DFT results

Q: What does r2SCAN + SOC give for La2Ti2O5Se2 (C2/m) (remark: The undoped crystal's own electrons and holes change the coefficient by 10 μV/K or more up to 10¹⁸ per cm³ at 900 K, and the second set's often at heavier doping and lower temperature too. Those values hang on the gap, and on giving electrons and holes the same relaxation time. r2SCAN usually makes a gap too narrow. HSE06 gives these bands a gap of 1.50 eV)?
A: The undoped Seebeck coefficient (third, 900 K) is 136 μV/K.